{"compound": "Mo growth on Mo(110) by thermal ALD, half-cycle A: MoO2Br2, half-cycle B: Al(CH3)3", "system": "doses: 10 Pa for 2 s then 100 Pa for 10 s, with 5 s purges", "method": "a mean-field microkinetic model on rev-vdW-DF2 (worse than guessing on published processes)", "remark": "this model missed its lab check; saturation is unsure, as dense layers rebuild the surface; no growth of Mo, with solid C favoured; that may be false, as this functional puts deposition too far uphill", "net growth per cycle (GPC) of Mo at 100 °C [atoms/nm²]": 0.00, "net growth per cycle (GPC) of Mo at 200 °C [atoms/nm²]": 0.00, "net growth per cycle (GPC) of Mo at 300 °C [atoms/nm²]": 0.00}